We ran revPBE on Cr₂Ti₅N₇ in C2/m, #12 (C2/m ordered phase, 38% dissimilar pairs) and found that its net spin moment is 0.20 Bohr magnetons per atom.
We ran GGA-PBEsol on La₂Na₂Si₃O₁₀ in I4/mmm, #139 (under biaxial strain of -2.4% in the (001) plane) and found that its me* is 1.17 m₀.
When AlBN₂ in C2/m, #12 is calculated with mBJ, the calculated Eg (direct) is 4.280 eV.
When Sn₄InAgAu₂ in P2/m, #10 (constrained to the Au₂CuInSn₄ lattice) is calculated with r2SCAN meta-GGA, the avg. NN distance rNN is 2.781 Å and the average Ag-site bond length (8 nearest neighbors) is 2.805 Å.
When HfPbLa₂O₆ in R-3, #148 (at 3 GPa) is calculated with HSE06@PBE, the calculated band gap is 3.33 eV.
When La₂NClI₂ in P-4m2, #115 is calculated with GGA-PBEsol, the cell volume per atom is 28.2 Å³ per atom.
We ran MACE-MPA-0 (machine-learned potential) on Hf4AuCuAl6 in C2/m and found that its Voigt–Reuss–Hill shear modulus is 83.86 GPa, its Young's modulus (Voigt–Reuss–Hill average) is 210.8 GPa, its Poisson's ratio νH in the Hill approximation is 0.257, its polycrystalline longitudinal sound velocity is 5.288 km/s, its S-wave velocity of the polycrystalline material is 3.025 km/s and its Debye temperature from elastic constants is 387.9 K.
When Bi₁₂Cr₄Na in Immm, #71 is calculated with GGA-PBE, the E_f is 0.18 eV atom⁻¹.